| compound | symmetry | case | functional | remark | result |
|---|---|---|---|---|---|
| Y3IrRhPtZn3 | P3, #143 | neutral Y-site vacancy (V_Y), 27-atom supercell | optB88-vdW | - | density of states N(E) averaged over approximately EF ± 0.4 eV 0.472 states/eV per atom |
| Ti3NbN | Pm-3m, #221 | - | optB88-vdW | - | density of states N(E) averaged over approximately EF ± 0.4 eV 0.718 states/eV per atom |
| RbLi2F3 | Immm, #71 | - | HISS | - | calculated direct band gap 10.64 eV |
| Pb4CdS5 | Immm, #71 | - | DFT-HSE06 | doubtful: it includes the strain energy of another functional's geometry | E_form -0.57 eV/atom |
| Y5Sc3As8 | R-3m, #166 | neutral As-site vacancy (V_As) (next to 3 Sc and 3 Y), 32-atom cell, chemical potentials of the pure elements | MS1 | doubtful: it includes the strain energy of another functional's geometry | energy of formation 3.21 eV |
| Ti4Fe | I4/m | - | vdW-DF-cx | - | density of states N(E) averaged over approximately EF ± 0.2 eV 1.341 states/eV per atom |
| TiVO4 | P21/m | - | DFT-PBEsol | - | unit-cell edge length a 5.821 angstrom; b 3.664 angstrom; c 8.943 angstrom |
| Au2Cu2Sn | P4/mbm | neutral Sn vacancy, 30-atom cell | AM05 | - | density of states N(E) averaged over approximately EF ± 0.4 eV 0.291 states/eV per atom |
| MnRuCoGa | F-43m | Ge substituting for Ga, 1 in 8 | DFT-r2SCAN | doubtful | unit-cell edge length a 5.865 angstrom; average nearest-neighbor distance at the 8-coordinate dopant site 2.503 angstrom; relative change in mean atomic volume 1.253 % |
| BaO6Br2 | C2/c, #15 | neutral Ba-site vacancy (V_Ba), 36-atom supercell | optB88-vdW | - | net magnetic moment of the simulation cell (spin only) 2 μ_B; largest on-site spin moment 0.117 μ_B |
| Ba5InSi2 | Fmmm, #69 | In-site Cd (Cd_In), substituted fraction x = 1/4 | r2SCAN+SOC | - | density of states N(E) averaged over approximately EF ± 0.4 eV 0.804 states/eV per atom |
| Si-III | - | substitutional vanadium, substituted fraction x = 1/64 | DFT-PBEsol | doubtful: the moment doesn't fit the electron count, so bands are partly filled on this k-mesh | net magnetic moment of the simulation cell (spin only) 1.75 μ_B; largest on-site spin moment 1.345 μ_B |